Calculations on CH$_2$CHCH on Ir(100) with rev-vdW-DF2 yield a nearest surface Ir distance from adsorbate C of 2.04 Å, a nearest surface Ir distance from adsorbate H of 1.86 Å, a r$_{max}$(C–H), adsorbate-internal bonds of 1.19 Å and a maximum C-C bond length within the adsorbate of 1.47 Å.